Computed values

Compound	Symmetry	System	Functional	Atomic volume [Å3/atom]
NaAgIn2Se4	Aem2	-	PET-MAD-S 1.6 (machine-learned potential)	29
monoclinic RuPd$_2$NiSi$_4$	Pm	-	DFT-r2SCAN	14
cubic As$_4$GeS$_8$	F$\bar{4}$3m	at 1.5 GPa	rSCAN	22
rhombohedral COTe	R3m	+1% uniaxial strain along [11-20]	optB88-vdW	27